Computed values

Compound & Space group & Case & Functional & Average Rh 3d5/2 screening shift [eV] \\
\hline
CsCl-type MgRh & Pm-3m & element: Rh & r2SCAN & 0.33 \\
CsCl-type AlRh & - & element: Rh & r2SCAN & 0.38 \\